Simulation summary

Co-for-Si substitution at the (011) twin boundary of C54-TiSi2, solute density 3.53 per nm², axis labels chosen so that a < b < c; PBEsol (remark: the functionals differ on the solute's moment); moment on the Co solute atom: 0.08 μ_B
CsCl-type NiAl Σ3 (111)[1-10] symmetric tilt boundary with Co replacing Al, with 1.76 solute atoms per square nanometre; PBEsol; moment on the Co solute atom: 1.21 μ_B
Co-decorated Σ9 (114)[1-10] symmetric tilt grain boundary in bcc W, substitutional solute on the W site, 1.17 atoms nm⁻²; r2SCAN (remark: the functionals differ on the solute's moment); moment on the Co solute atom: 1.25 μ_B
Co at the Σ7 (21-30)[0001] symmetric tilt grain boundary in hcp Ru, substituting for Ru, 1.64 solute atoms per nm²; PBEsol (remark: the functionals differ on the solute's moment); moment on the Co solute atom: 0.92 μ_B
Co at the Σ11 (113)[1-10] symmetric tilt grain boundary in fcc Rh, substituting for Rh, 2.78 solute atoms per nm²; LDA; moment on the Co solute atom: 1.51 μ_B
Co substituting for Si at the Σ3 (112)[1-10] symmetric tilt grain boundary in fluorite CoSi2, with 0.96 solute atoms per square nanometre; PBEsol (remark: the functionals differ on the solute's moment); moment on the Co solute atom: 0.77 μ_B
CsCl-type RuAl Σ3 (112)[1-10] symmetric tilt boundary with Co replacing Ru, with 1.15 solute atoms per square nanometre; PBEsol (remark: the functionals differ on the solute's moment); moment on the Co solute atom: 0.81 μ_B
Co substituting for Al at the (101)[010] symmetric tilt grain boundary in θ-CuAl2, 1.08 solute atoms per nm²; PBEsol (remark: a lower structure of the clean boundary exists; the functionals differ on the solute's moment); moment on the Co solute atom: 0.00 μ_B
Co at the Σ11 (332)[1-10] STGB in fcc Cu, substitutional solute on the Cu site, 0.83 atoms nm⁻²; PBEsol (remark: the solute's site lies off the boundary plane); moment on the Co solute atom: 1.18 μ_B